First-principles data

formula  space group  system  method  displacement of Co from the lattice site [Å]
rutile SnO2  P42/mnm  Co on Sn's site, neutral, 1 unpaired electron  r²SCAN  0.00